First-principles data

| compound | symmetry | functional | elastic shear modulus [GPa] | Young modulus [GPa] |
|---|---|---|---|---|
| GaNi2Mg3 | Fd-3m | r²SCAN | 57 | 140 |